derived from r2SCAN, and from the RPA on the lowest face (on RPBE's orbitals, with r2SCAN's relaxation) gives cubic HfRe intermetallic [Pm3̄m] a product of shear modulus and interatomic spacing divided by the surface energy in the random phase approximation of 7.3. derived from r2SCAN, and from the RPA on the lowest face (on RPBE's orbitals, with r2SCAN's relaxation) predicts that cubic ZrTc intermetallic [Pm3̄m] has a product of shear modulus and interatomic spacing divided by the surface energy in the random phase approximation of 7.0. derived from r2SCAN, and from the RPA on the lowest face (on RPBE's orbitals, with r2SCAN's relaxation) predicts that tetragonal CaPd₂Ga₂ intermetallic [I4/mmm] has a product of shear modulus and interatomic spacing divided by the surface energy in the random phase approximation of 6.1. derived from r2SCAN, and from the RPA on the lowest face (on RPBE's orbitals, with r2SCAN's relaxation) predicts that TiNiCu [I4mm] has a product of shear modulus and interatomic spacing divided by the surface energy in the random phase approximation of 7.2.